Simulation summary

Formula  Space group  Theory  Result
Al2CrS4  Fd-3m  DFT (r2SCAN)  first-neighbor distance r(Cr–S) 2.36 angstrom; first-neighbor distance r(Al–S) 2.42 angstrom
LaSc2P3  P-3m1  DFT (r2SCAN)  first-neighbor distance r(Sc–P) 2.71 angstrom; first-neighbor distance r(La–P) 2.94 angstrom